I₆PtRb₂ (space group Fm3̄m), (111) facet, against: TiO2
functional: HSE06, as a correction to r²SCAN+rVV10
remark: about 0.6 eV more on a face of like energy
ionization energy (HSE06): 5.93 eV
E_vac − EC (HSE06): 4.96 eV

Cd₅ClHS₅ (space group Pmn2₁), (100) facet
functional: HSE06, as a correction to r²SCAN+rVV10
ionization energy (HSE06): 6.71 eV
E_vac − EC (HSE06): 4.29 eV

AuAlF8 (space group P-1), (001) surface, against: GaN
functional: HSE06, as a correction to r²SCAN+rVV10
ionization energy (HSE06): 11.31 eV
E_vac − EC (HSE06): 7.73 eV

Cr₂Li₂O₇ (space group C2/m), (001) facet
functional: HSE06, as a correction to r²SCAN+rVV10
ionization energy (HSE06): 9.23 eV
EA (HSE06, most stable surface): 5.52 eV

As₂K₄Zn (space group R3̄m), (0001) facet
functional: HSE06, as a correction to r²SCAN+rVV10
ionization energy (HSE06): 2.85 eV
EA (HSE06, most stable surface): 1.34 eV

LiZn4AuSi4F30 (space group P-1), (1-20) surface
functional: HSE06, as a correction to r²SCAN+rVV10
ionization energy (HSE06): 11.34 eV
EA (HSE06, most stable surface): 8.71 eV

lithium niobate-type GeMgO₃, (112̄0) facet, against: InP
functional: HSE06, as a correction to r²SCAN
ionization energy (HSE06): 8.99 eV
E_vac − EC (HSE06): 4.39 eV

Cs₃CuLi₂Te₃ (space group Cmme), (001) facet
functional: HSE06, as a correction to r²SCAN+rVV10
ionization energy (HSE06): 2.13 eV
EA (HSE06, most stable surface): -0.08 eV